Calculated properties

SnB2O5 [P2_1/c] by HSE → calculated min. direct gap 3.82 eV
La4Zn3O9 [Pnma] by HSE → calculated min. direct gap 3.43 eV
Cs3TaO3(O2) [Cm] by HSE → calculated min. direct gap 5.28 eV, calculated SOC-corrected band gap 5.24 eV
KTiO(OH)3 [R3] by HSE → calculated min. direct gap 6.41 eV, density ρ 2.04 g/cm^3, ΔE vs. competing phases 51 meV per atom
Bi13O20 [P23] by HSE → calculated min. direct gap 1.81 eV, density ρ 9.10 g/cm^3, ΔE vs. competing phases 33 meV per atom
CaHf(BO3)2 [R-3] by HSE → calculated min. direct gap 6.97 eV, density ρ 4.93 g/cm^3, ΔE vs. competing phases -2 meV per atom
MgZnGaS3Cl [P2_1/m] by HSE → calculated min. direct gap 3.59 eV, density ρ 3.09 g/cm^3, ΔE vs. competing phases 39 meV per atom
Ag3VS4 [P-43m] by HSE → calculated min. direct gap 1.94 eV, calculated SOC-corrected band gap 1.71 eV
Hg2SiS4 [I-42m] by HSE06+D3 → calculated min. direct gap 2.36 eV, calculated SOC-corrected band gap 2.06 eV, density ρ 5.68 g/cm^3, ΔE vs. competing phases 103 meV per atom
MgZnS2 [P-4m2] by HSE → calculated min. direct gap 3.81 eV
Si3C3H4 [Imm2] by r2SCANh → calculated min. direct gap 3.49 eV, density ρ 1.90 g/cm^3, ΔE vs. competing phases 52 meV per atom
Ba2BiRhO5 [Ima2] by HSE → calculated min. direct gap 0.92 eV, calculated SOC-corrected band gap 0.44 eV
Sr4Ce4O11(O2) [P1] by HSE → calculated min. direct gap 3.83 eV, calculated SOC-corrected band gap 3.67 eV
Y3AlO6 [Cmc2_1] by HSE → calculated min. direct gap 6.22 eV
Cs2LiGaAs2 [Ibam] by HSE → calculated min. direct gap 1.80 eV, calculated SOC-corrected band gap 1.66 eV
ScGeTe3 [R-3] by HSE → calculated min. direct gap 1.45 eV, calculated SOC-corrected band gap 0.71 eV